Calculated properties

[r²SCAN] single interstitial Mg atom in a-HfO₂, charge state +2, averaged over cells (remark: a learned potential made the glass): Bader charge of Mg at the transition state of migration = 1.74 e, total magnetization at the diffusion saddle point = 0.0 μB, nearest-neighbor distance of Mg at the transition state of migration = 1.90 Å, transition-state strain energy of the glass matrix for migration = 3.25 eV
[r²SCAN on r²SCAN+rVV10 geometries] amorphous Al₂O₃ surface with F at an areal density of 7.2 atoms/nm², Mg atom (bonded to 6 C, and to 2 F of the surface) of intact adsorbed MgCp2, coverage 0.90 × 10¹⁴ cm⁻² (remark: one small patch, and a learned potential made the glass; the surface is metastable, as it has a lower form; partly dissociated, with a bond stretched by over 18%; a bond of the surface opens): Bader effective charge of magnesium in the ground state = 1.68 e, q_Bader(Mg) with the core hole (hole charge included) = 2.19 e, gain in QTAIM electron population of the adsorbate due to the core hole (exaggerates the charge transfer) = 0.10
[r²SCAN] orthorhombic RhSi (Pnma), Mg_Si: QTAIM atomic charge q(Mg) = 1.58 e, Mg site moment, m(Mg) = 0 μB, relaxation volume = 4.2 Å^3, minimum Mg-Rh distance = 2.51 Å, minimum Mg-Si distance = 2.71 Å
[r²SCAN] single extra Mg atom in B- and P-containing silicate glass (BPSG) with 3 B and 2 P per 14 Si, net charge 0, mean of per-cell minimum-energy sites (remark: the glass is a bond-switching model): electrons lost by Mg according to Bader charge analysis = 1.78 e, N↑ − N↓ = 0.0 μB
[r²SCAN] cubic AlRh (Pm3̄m), Mg diffusion by exchange with a vacancy, substitutional on the Al site, paired with V_Al: Bader charge on Mg in the most stable configuration = 1.62 e, Mg magnetic moment in the lowest-energy configuration = 0 μB, defect-induced volume change upon relaxation, lowest-energy state = -4.3 Å^3, nearest magnesium-rhodium separation in the lowest-energy state = 2.61 Å, nearest magnesium-aluminum separation in the lowest-energy state = 2.95 Å